First-principles data

Q: What does revTPSS give for AlZrCN (R3m)?
A: The calculated energy gap is 0.00 eV.

Task: estimate the GW (G0W0@PBE) result for cubic diamond (carbon) ((001) biaxial strain, ε∥ = +1.6%, ε⊥ = 0).
Answer: calculated direct gap Eg,dir 6.973 eV
In experiments on unstrained C (diamond, Fd-3m), the smallest direct gap is 7.2 eV (298 K).

Q: What does PET-OMAD-S (machine-learned potential) give for KHgAs (P63/mmc, hexagonal)?
A: The Hill shear modulus is 17.38 GPa, the E_Hill is 43.44 GPa, the C11 is 88.54 GPa, the C12 is 34.03 GPa, the C13 is 11.34 GPa and the C33 is 26.12 GPa.

Task: estimate the GGA-PBEsol result for NiOsAl2 (P4/mmm, tetragonal).
Answer: B0 214 GPa

Task: estimate the MACE-MPA-0 (machine-learned potential) result for RuRhAgTi (F-43m, cubic) (remark: without LO-TO splitting).
Answer: ω_max(Γ) 194 1/cm

Q: What does LDA give for half-Heusler LuPtSb?
A: The volume per atom is 21.7 Å³/atom.

Q: What does WC give for LaAlGe (lanthanum aluminum germanide) (P4/nmm, tetragonal)?
A: The D(E) averaged from about 0.2 eV below to about 0.2 eV above EF is 0.663 states/eV per atom.

Task: estimate the r²SCAN result for 6H-SiC (P63mc) (+3% uniaxial strain along [0001]).
Answer: calculated direct gap Eg,dir 3.505 eV
Experiment gives unstrained SiC (3C, F-43m) a smallest direct gap of 6.0 eV (298 K).

Task: estimate the WC result for CsCl-type rhodium aluminide.
Answer: D(E) averaged from about 0.2 eV below to about 0.2 eV above EF 0.270 states/eV per atom and mean magnitude of the group velocity on the Fermi surface 5.150 10⁵ m/s

Q: What does MACE-MPA-0 (machine-learned potential) give for B2 AuZn (Pm-3m) (+1% uniaxial strain along [111]) (remark: without LO-TO splitting)?
A: The ω_max(Γ) is 127 1/cm.

Q: What does GGA-PBEsol give for NiAl5 (P4/mmm)?
A: The D(E) averaged from about 0.2 eV below to about 0.2 eV above EF is 0.384 states/eV per atom.

Q: What does GGA-PBEsol give for full-Heusler HfNi2Sn (Fm-3m, cubic) (remark: without LO-TO splitting)?
A: The ω_max(Γ) is 178 1/cm.

Q: What does PET-OMat-S+D3(BJ) (machine-learned potential) give for Mg3HgSe4 (P-43m, cubic)?
A: The E_form is -0.95 eV per atom.

Task: estimate the GGA-PBEsol result for InAl3N2As2 (P-4m2).
Answer: volume per atom 16.4 Å³/atom

Q: What does TPSS give for Li2AuSn (F-43m, cubic) (under an applied pressure of 16 GPa)?
A: The calculated energy gap is 0.00 eV.

Task: estimate the GGA-PBE result for CdO (Fm-3m) (at 2 GPa).
Answer: D(E) averaged from about 0.2 eV below to about 0.2 eV above EF 0.036 states/eV per atom